Calculated properties

Al3InN4 (Amm2) was studied in DFT-r2SCAN, where its transverse speed of sound in a polycrystal equals 4.477 km/s and its elastic Debye temperature equals 648.0 K.

Within DFT-PBEsol, IrCs2FCl5 (I4mm, #107) is found to have a transverse speed of sound in a polycrystal of 1.165 km/s and an elastic Debye temperature of 126.8 K.

Within DFT-PBEsol, Ag3Li2Lu (P-3m1, #164) is found to have a transverse speed of sound in a polycrystal of 1.564 km/s and an elastic Debye temperature of 200.8 K.

Within PET-OMat-S (machine-learned potential), Pd3Pt9Al4 (Amm2) is found to have a transverse speed of sound in a polycrystal of 2.122 km/s and an elastic Debye temperature of 287.8 K.